Calculated properties

Q: What does r2SCAN give for Cd4SeSTe2 (#123)?
A: The mass density is 6.769 g/cm³, the average nearest-neighbor distance is 2.922 Å, the unit-cell edge length a is 5.852 Å, the c is 5.843 Å and the average nearest-neighbor distance at the 6-coordinate Cd site is 2.925 Å.

Task: estimate the PBE result for In4PAs2Sb (#39).
Answer: mass density 5.202 g/cm³, average nearest-neighbor distance 2.666 Å, unit-cell edge length a 8.837 Å, b 8.825 Å and c 12.47 Å

Task: estimate the LDA result for NaZn2Al2 (#139).
Answer: mass density 3.815 g/cm³, average nearest-neighbor distance 2.669 Å, unit-cell edge length a 3.882 Å, c 12.00 Å and average nearest-neighbor distance at the 16-coordinate Na site 3.306 Å

Q: What does PBEsol give for ZrGe3O8 (#65)?
A: The mass density is 5.884 g/cm³, the average nearest-neighbor distance is 1.917 Å, the unit-cell edge length a is 6.346 Å, the b is 6.491 Å, the c is 5.990 Å and the average nearest-neighbor distance at the 6-coordinate Zr site is 2.060 Å.

Task: estimate the PBEsol result for SiPb (Pm-3m).
Answer: mass density 8.556 g/cm³, average nearest-neighbor distance 3.095 Å, unit-cell edge length a 3.574 Å and min. NN distance for Pb 3.095 Å

Q: What does PBE give for TaSiC2 (R3m)?
A: The mass density is 7.796 g/cm³, the average nearest-neighbor distance is 1.969 Å, the unit-cell edge length a is 3.210 Å, the c is 16.68 Å and the average nearest-neighbor distance at the 4-coordinate Ta site is 2.086 Å.

Task: estimate the PBE result for MoGeSi (#107).
Answer: mass density 7.527 g/cm³, average nearest-neighbor distance 2.636 Å, unit-cell edge length a 3.277 Å, c 8.082 Å and average nearest-neighbor distance at the 10-coordinate Mo site 2.677 Å

Q: What does PBE give for ZrSiGe2 (P3m1)?
A: The mass density is 4.316 g/cm³, the average nearest-neighbor distance is 2.491 Å, the unit-cell edge length a is 4.035 Å, the c is 7.217 Å and the average nearest-neighbor distance at the 4-coordinate Zr site is 2.664 Å.

Task: estimate the PBEsol result for GaAl2N2As (#156).
Answer: mass density 4.563 g/cm³, average nearest-neighbor distance 2.010 Å, unit-cell edge length a 3.294 Å, c 8.775 Å and average nearest-neighbor distance at the 4-coordinate N site 1.963 Å

Q: What does PBEsol give for Ga3YN4 (P-43m)?
A: The mass density is 5.717 g/cm³, the average nearest-neighbor distance is 2.008 Å, the unit-cell edge length a is 4.685 Å and the average nearest-neighbor distance at the 4-coordinate Y site is 2.179 Å.

Task: estimate the r2SCAN result for Cu2CoSn (#225).
Answer: mass density 9.267 g/cm³, average nearest-neighbor distance 2.608 Å, unit-cell edge length a 6.022 Å and average nearest-neighbor distance at the 8-coordinate Co site 2.608 Å
In the lab, Cu2CoSn (Fm-3m) shows a = 5.98 Å (Cu2AlMn type (L21)).

Task: estimate the r2SCAN+D3(BJ) result for MoReS2Se2 (#156).
Answer: mass density 7.364 g/cm³, average nearest-neighbor distance 2.436 Å, unit-cell edge length a 3.235 Å, c 12.55 Å and average nearest-neighbor distance at the 6-coordinate Mo site 2.466 Å

Q: What does PBEsol give for MgLaLuGe2 (#65)?
A: The mass density is 7.036 g/cm³, the average nearest-neighbor distance is 2.783 Å, the unit-cell edge length a is 10.10 Å, the b is 10.51 Å, the c is 4.298 Å and the average nearest-neighbor distance at the 15-coordinate La site is 3.410 Å.

Q: What does PBE give for Y3AlO6 (R3)?
A: The mass density is 5.021 g/cm³, the average nearest-neighbor distance is 2.052 Å, the unit-cell edge length a is 5.566 Å, the c is 14.41 Å and the average nearest-neighbor distance at the 6-coordinate Y site is 2.298 Å.

Q: What does r2SCAN+D3(BJ) give for ordered WSe1.5S0.5 (#160)?
A: The mass density is 8.838 g/cm³, the average nearest-neighbor distance is 2.475 Å, the unit-cell edge length a is 6.536 Å and the c is 19.40 Å.

Task: estimate the PBEsol result for Ni (Fm-3m) (remark: doubtful).
Answer: mass density 9.373 g/cm³
In experiments on it, the density is 8.8 g/cm³ (fcc, 293 K).